Computed values

At the r2SCAN meta-GGA level, PrAlGe (I4_1md, no. 109) shows a reflectance (450 nm) of 45 %, a reflectance (550 nm) of 50 %, a reflectance (633 nm) of 52 % and a reflectance (650 nm) of 53 %.

According to r2SCAN meta-GGA, Mg4InGa2 (R-3m, no. 166) has a states at the Fermi level of 0.28 per eV per atom.